Simulation summary

bare GaN(10-10) surface, C atom (in C2H3O2; bonded to 3 H and C) of reacted acetic acid (split into C2H3O2 (on Ga) and H (on N)), coverage = 1.01/nm2 by PBEsol ΔSCF on r²SCAN+rVV10 geometries (remark: not checked against measurements; other products may be lower) → ΔBE(C 1s) vs. C bonded to 3 H and C in AcOH(g) -0.93 eV
added hydrogen atom in amorphous Pd80Si20, one structural model, bottleneck (highest saddle) of the easiest percolating pathway, distances to Pd: 1.70, 1.70, 1.70 Å, zero-point energy neglected by r2SCAN (remark: this method missed its lab check on diffusion barriers; for H in metallic glasses such barriers are mostly above the measured ones; a learned potential made the glass) → activation energy for permeation per atom relative to H2 gas 0.19 eV, activation energy for diffusion 0.30 eV
CNC(CH3)NC(a) → CNC(CH2)NC(a) + H(a) on the Co(0001) facet by rev-vdW-DF2 (remark: not checked against measurements) → ΔE of reaction with adsorbates at infinite separation 0.61 eV
amorphous In-Ga-O with In:Ga = 1:5, Ga atom (bonded to 5 O at 1.91 to 2.07 Å), non-defective cell, melt-quench realization 1 by HSE06 on r²SCAN geometries (remark: such values missed their lab check; a learned potential made the glass) → ⁷¹Ga quadrupolar coupling constant C_Q 15.8 MHz
gaseous HfF4(PMe3), name: tetrafluoro(trimethylphosphine)hafnium by B2GP-PLYP-D3(BJ)//ωB97X-D3(BJ) (remark: not checked against measurements; the ion is at best metastable) → anion VDE 0.72 eV
Ru(dmpd)2 adsorbed on Ru(0001), dmpd: 2,4-dimethylpentadienyl by detailed balance with unit sticking on optB88-vdW//rev-vdW-DF2 (remark: the same calculation in rev-vdW-DF2 missed its lab check on binding energies) → log10(k_d/s⁻¹) for desorption at 200 °C 5.8, log10(k_d/s⁻¹) for desorption at 300 °C 7.9, log10(k_d/s⁻¹) for desorption at 400 °C 9.3
w-Al0.75Sc0.25N with Be at 6.25% of the metal sites and charge-balancing vacancies at 2.08% of the N sites, no applied stress, one SQS realization with cell contents Al33Sc12Be3N47 by r2SCAN (remark: not checked against measurements) → lattice parameter a 3.218 Å, c lattice parameter 5.014 Å
BuOH adsorbed on hydroxylated α-Al2O3(0001), with 15.3 bridging OH per nm², non-dissociative adsorption, θ = 0.73 nm⁻² by rev-vdW-DF2//r²SCAN+rVV10 (remark: not checked against measurements) → ΔE_ads (negative means binding) -0.88 eV
single gas-phase pair of neutral Zr and Sn atoms, lowest-lying state found, measured from the free-atom dissociation limit by scalar-relativistic ωB97M-V (remark: not checked against measurements) → interaction energy ΔE_int at 1.3 Å 71.07 eV, interaction energy ΔE_int at 1.4 Å 48.13 eV, interaction energy ΔE_int at 1.5 Å 32.48 eV, interaction energy ΔE_int at 1.6 Å 21.56 eV, interaction energy ΔE_int at 1.8 Å 9.073 eV, interaction energy ΔE_int at 2 Å 2.803 eV
3C-SiC [F-43m], Si vacancy defect (VSi), 3C polytype, charge -1, spin 3/2, about Td symmetry, nucleus: Si with 4 C at 1.88 to 1.89 Å, 4.73 Å from the atom with the most spin, mean of 12 alike by HSE06 → ∫(ρ↑ − ρ↓) dV over the atom's Voronoi cell -0.001 electrons
gaseous ReMe3, name: trimethylrhenium by PBE0-D3(BJ)//ωB97X-D3(BJ) → electronic energy difference E(quintet) − E(triplet) 0.34 eV
c-Si, interstitial vanadium, charge +2, spin 3/2, about Td symmetry, nucleus: Si with 4 Si at 2.34 to 2.42 Å and 1 V at 2.48 Å, 2.48 Å from the atom with the most spin, mean of 4 alike by HSE06 (remark: the isotropic part lacks core polarization) → ²⁹Si Fermi contact term 16.7 MHz, anisotropic ²⁹Si hyperfine constant b (A∥ = a + 2b) 0.01 MHz